1. Ba2YAsO6 [Fm-3m]: PBEsol (remark: doubtful) hole mass (harmonic mean over directions) 1.357 m_e
2. BaCdH2O2At2 [Cm]: rMGGAC (remark: doubtful) hole mass (harmonic mean over directions) 1.277 m_e
3. Rb2CdF2Cl2 [I4/mmm, No. 139]: LDA hole mass (harmonic mean over directions) 3.901 m_e
4. La4O4BrClI2 [I4mm]: AM05 (remark: doubtful: it relaxed to a cell whose proportions differ from the given one's by over 8%) hole mass (harmonic mean over directions) 0.821 m_e, energy of mixing from La2O2ClI and La2O2BrI in the P4mm structure 0.109 meV/atom